Calculations on RuSb (space group Pnma) with DFT (r2SCAN) (remark: not checked against measurements) yield an area fraction of open FS sheets of 92 % and a relative Fermi surface area of closed electron-like pockets of 7 %.